Computed values

O6TaVZn (Cm) / r²SCAN / volume 11.6 Å³ per atom
Cd3S3Te4Zn4 (R3m) / r²SCAN / lattice constant a 4.236 Å / lattice constant c 73.46 Å / density 5.260 g/cm³ / mean distance to the nearest neighbour 2.531 Å
Cd3Ga3Ge2Pt (P-62m) / PET-MAD-S 1.6 (machine-learned potential) / shear modulus (Hill average) 10.66 GPa / Young's modulus (Hill average) 30.50 GPa / elastic constant C11 83.12 GPa / elastic constant C12 69.73 GPa / elastic constant C13 64.76 GPa / elastic constant C33 105.6 GPa
C6H6S6 (P21/c), ε_[010] = +2.4%, uniaxial / HSE06+D3 / calculated smallest direct gap 3.573 eV / hole mass (harmonic mean over directions) 4.070 m_e / energy relative to the unstrained cell 0.474 meV/atom / uniaxial stress, positive in tension 0.274 GPa
SiC (carborundum) (P3m1), ε_[1-100] = +1%, uniaxial / HSE / lattice constant a 3.093 Å / lattice constant c 12.55 Å / density 3.221 g/cm³ / mean distance to the nearest neighbour 1.884 Å / shortest distance from C to its first shell of neighbours 1.883 Å / longest distance from C to its first shell of neighbours 1.892 Å [experiment: unstrained SiC (alpha, wurtzite, P63mc): density 3.21 g/cm³ (300 K)]
Ge2LaPt2Zr (P-3m1) / GGA-PBEsol / volume 19.6 Å³ per atom
CoMn2Pd3 (Cmmm) / SOGGA / density of states within about 0.2 eV of the Fermi level 0.901 states/eV per atom / spin polarisation near the Fermi level -34.92 % / largest spin moment on one atom 3.623 μB
CoRu2Sb (Fm-3m), +3% equibiaxial strain in (111) / r²SCAN+rVV10 / mean in-plane stress, positive in tension 11.22 GPa
Ge3TaTiV (Imm2) / r²SCAN / calculated band gap 0.00 eV
NaAlTe2 (I-42d) / r²SCAN / calculated smallest direct gap 2.865 eV
C18H10Cl2O2S2 (P-1) / r²SCAN+D3(BJ) / longest distance from H to its first shell of neighbours 1.091 Å
wurtzite CdSe (P63mc), +2.4% uniaxial strain along [1-100], other dimensions held / optB88-vdW / mean electron effective mass 0.04 electron masses [experiment: unstrained CdSe (wurtzite, P63mc): electron mass 0.13 m_e (300 K)]
AlTa (Pm-3m) / GGA-PBEsol / formation energy 0.10 eV per atom [experiment: AlTa (phase not stated): formation enthalpy -19.2 kcal/mol (298 K)]
In3Al4As4P3 (R3m) / r²SCAN / volume 24.0 Å³ per atom
C4H12Br6O4Ta2 (P-1), -1.5% equibiaxial strain in (001) / rVV10 (remark: doubtful) / mean electron effective mass 5.51 electron masses
CoGe8Pd2Pt (C2) / PET-OMat-S (machine-learned potential) / shear modulus (Hill average) 28.42 GPa / Young's modulus (Hill average) 78.44 GPa / Poisson's ratio (Hill average) 0.380 / longitudinal speed of sound in a polycrystal 4.162 km/s / transverse speed of sound in a polycrystal 1.831 km/s / elastic Debye temperature 238.9 K
CrP4V3 (Pm), +1% equibiaxial strain in (001) / HSEsol / volume 12.5 Å³ per atom
AlGaTe2 (Cm), -3% equibiaxial strain in (001) / HSE06+D3 / calculated smallest direct gap 2.293 eV / hole mass (harmonic mean over directions) 0.357 m_e / energy relative to the unstrained cell 16.44 meV/atom / mean in-plane stress, positive in tension -2.899 GPa
Cd8SeTe7 (Fmm2) / CAM-B3LYP / calculated smallest direct gap 3.781 eV
AlO3Ti (Pnma), +1.5% equibiaxial strain in (001) / WC / net magnetic moment 0.20 μB per atom
Cd8SSe5Te2 (F222) / GGA-PBEsol / volume 23.1 Å³ per atom
GeSiY (Cmcm) / WC / density of states within about 0.2 eV of the Fermi level 0.425 states/eV per atom
Mg2NY6 (Fm-3m), -0.8% equibiaxial strain in (001) / MACE-MPA-0 (machine-learned potential) / energy relative to the unstrained cell 0.602 meV/atom / mean in-plane stress, positive in tension -0.466 GPa
Co3Cu8 (C2/m) / SevenNet-l3i5 (machine-learned potential) / shear modulus (Hill average) 54.89 GPa / Young's modulus (Hill average) 150.2 GPa / Poisson's ratio (Hill average) 0.368 / longitudinal speed of sound in a polycrystal 5.424 km/s / transverse speed of sound in a polycrystal 2.478 km/s / elastic Debye temperature 367.6 K
C2H2Cl4 (P21/c) / rMS-RPBEl (remark: doubtful) / mean electron effective mass 7.66 electron masses
FeNi3Pt (Imm2), lattice fixed to that of FeCoNi3 / HSE / density of states within about 0.2 eV of the Fermi level 0.396 states/eV per atom / spin polarisation near the Fermi level -44.49 % / largest spin moment on one atom 3.259 μB
Co4Ag3 (I4/mmm), on the lattice of Ir4Ag3 / HSE / net magnetic moment 1.12 μB per atom
Fe2GeZn3 (P63/mmc) / SevenNet-l3i5 (machine-learned potential) / volume 14.0 Å³ per atom
C8H9BrN2O3 (P-1) / DFT-LDA / mean electron effective mass 4.08 electron masses
CaTiIrAl (P4/nmm), -1.5% biaxial strain in the (110) plane / SCAN+rVV10 / energy relative to the unstrained cell 6.012 meV/atom / mean in-plane stress, positive in tension -3.584 GPa
B2GeMnO6 (R-3), ↑↓↑↓ spin stacking of (10-10) planes / r²SCAN / density 4.444 g/cm³ / mean distance to the nearest neighbour 1.511 Å
C2Hf3Mo2N3 (R3m), under an applied pressure of 7.5 GPa / HSE / calculated band gap 0.00 eV